First-principles data

## H–Si(111) (one Si–H bond per top-layer atom), surface Si atom (bonded to H and 3 Si; 0.9 Å below the adsorbate-free surface's top heavy atom) beside reacted NF3 (split into F2N (on Si) and F (on Si)), adsorption density 0.87 nm⁻²
PBEsol ΔSCF on r2SCAN+rVV10 geometries results
remark: other products may be lower
silicon 2p3/2 ionisation energy referred to the adsorbate-free surface's vacuum level after calibration against a single measured line: 104.23 eV
Si 2p3/2 binding energy shift relative to the substrate peak: 0.10 eV